Calculated properties

We ran DFT-PBEsol on Bi₃Ag₄Li₂Rb₆Sb (space group Cm, #8) (remark: doubtful: the cell and its end members may not have kept one structure) and found that its mixing energy relative to Rb₃LiAg₂Bi₂ and Rb₃LiAg₂Sb₂ in the Pm structure is -0.432 meV/atom.